Simulation summary

* monoclinic HfO2, Ba–S complex (BaHf–SO): r²SCAN (remark: Ba_Hf–S_O(+4) may not be converged; the host may rearrange around Ba_Hf(0)) E_b for Ba_Hf^0 + S_O^4+ ⇌ (Ba_Hf-S_O)^4+ (positive = bound) 4.03 eV